## TiO2:S (rutile, 1 S_O in 16 f.u.), stress-free, space group Fmm2, the ideal rutile cell's axes a ≤ b
GGA-PBEsol results
remark: not checked against measurements; the rutile cell can't hold a distortion that may lower it; undoped rutile TiO2 comes out much too soft; includes local shifts around the defects
average Ti polar off-centering along a: 0.017 angstrom
site-averaged Ti polar displacement δ_b: 0.017 angstrom
average polar displacement of Ti along c: 0.000 angstrom

## (In, F) co-substituted perovskite BaTiO3 (1 In on Ti sites and 1 F on O sites per 8 formula units), lowest-energy config. found, stress = 0, SG P1, pseudocubic a ≤ b ≤ c
r2SCAN+rVV10 results
remark: not checked against measurements; includes local shifts around the defects
average Ti polar off-centering along a: 0.095 angstrom
site-averaged Ti polar displacement δ_b: 0.120 angstrom
average polar displacement of Ti along c: 0.069 angstrom

## Y/V co-substituted rutile TiO2 (1 Y and 1 V per 16 f.u., each replacing one Ti), lowest in energy of the arrangements tried, relaxed to σ_ij = 0, P1 space group, indexed on the ideal rutile cell with a ≤ b
r2SCAN+rVV10 results
remark: not checked against measurements; the rutile cell can't hold a distortion that may lower it; undoped rutile TiO2 comes out much too soft; includes local shifts around the defects
average Ti polar off-centering along a: 0.013 angstrom
site-averaged Ti polar displacement δ_b: 0.014 angstrom
average polar displacement of Ti along c: 0.023 angstrom

## TiO2:Sb,N (rutile, 1 Sb_Ti + 1 N_O in 16 f.u.), lowest-energy ordering among those sampled, stress-free, SG Fmm2, parent rutile axes labelled so that a ≤ b
r2SCAN+rVV10 results
remark: not checked against measurements; functionals disagree on whether it's polar; undoped rutile TiO2 comes out much too soft; includes local shifts around the defects
average Ti polar off-centering along a: 0.014 angstrom
site-averaged Ti polar displacement δ_b: 0.014 angstrom
average polar displacement of Ti along c: 0.000 angstrom